{"formula": "amorphous InGaZnO₄ (quenching rate = 270 K/ps) with one O atom replaced by F", "case": "on the oxygen site formerly bound to gallium at 1.87 Å, zinc at 2.03 and 2.05 Å and indium at 2.26 Å", "xc": "DFT (r2SCAN)", "remark": "a learned potential made the glass; not checked against measurements; one site in one model; in a larger cell the conduction band may take its electrons; includes a lasting rearrangement of the glass", "trap depth E_c − E_t (+1/-1) [eV]": -0.83}